Simulation summary

| compound | symmetry | theory | average of the 5 shortest interatomic distances from the Hg site [Å] |
|---|---|---|---|
| α-Hg2MoO4 | C2/c | r2SCAN | 2.571 |